First-principles data

- Mg2Si2As3P (C2), Si vacancy (V_{Si}), at the allowed chemical potentials that minimize its formation energy: r²SCAN with HSE06 band edges (remark: further charges may be stable) formation energy (charge -4, Fermi level at VBM) 9.47 eV
- Sr(NO3)2 (Pa-3), O vacancy: r²SCAN with HSE06 band edges number of unpaired electrons in the +1 charge state 1, number of unpaired electrons in the 0 charge state 0.00